## Pt2Ni6Ge3Si5 (space group Pm), neutral Si vacancy defect (site 4 of 5), 32-atom supercell
r2SCAN results
D(E) averaged from about 0.4 eV below to about 0.4 eV above E_F: 0.301 states/eV per atom

## Pd5Al3 (space group P63/mcm)
MS2 results
remark: doubtful: the average over energy may be far from the value at the Fermi level itself, and can even change the other way
D(E) averaged from about 0.4 eV below to about 0.4 eV above E_F: 0.331 states/eV per atom

## Ba3Sc2NbO9 (space group P-3m1), neutral Nb-on-Sc antisite, 30-atom cell
PBEsol results
D(E) averaged from about 0.4 eV below to about 0.4 eV above E_F: 0.000 states/eV per atom

## ScPtNiSn (space group F-43m), Mn substituting for Sc, 1 in 8
PBEsol results
D(E) averaged from about 0.4 eV below to about 0.4 eV above E_F: 0.584 states/eV per atom
spin polarization around the Fermi energy: 2.06 %
net spin magnetization integrated over the cell: 3.681 μB
largest atomic spin magnetic moment: 3.182 μB

## Mo4Pt3Ag (space group Cmm2)
SOGGA11 results
D(E) averaged from about 0.4 eV below to about 0.4 eV above E_F: 0.680 states/eV per atom

## AlSnS2 (space group R-3m), neutral antisite Al on the Sn sublattice, 28-atom supercell
HSE06 results
D(E) averaged from about 0.4 eV below to about 0.4 eV above E_F: 0.127 states/eV per atom

## SrAuBi (space group F-43m), neutral Sr vacancy defect, 24-atom supercell
AM05 results
D(E) averaged from about 0.4 eV below to about 0.4 eV above E_F: 0.413 states/eV per atom

## SnSi7GeC (space group Cm)
BLYP results
D(E) averaged from about 0.4 eV below to about 0.4 eV above E_F: 0.090 states/eV per atom